When CsHgScSe₃ [Cmcm] is calculated with r2SCAN+rVV10, the frequency of the lowest-lying optic mode at the zone centre is 32 cm^-1 and the ω_max(Γ) with LO–TO splitting is 261 cm^-1. We ran r2SCAN on NaAl₂ [Imma] and found that its ρ is 1.92 g/cc, its decomposition energy ΔEd (compound minus competing phases) is 76 meV per atom, its crystal binding energy relative to isolated atoms is 2.68 eV/atom and its density of states at the Fermi level is 0.42 per eV per atom.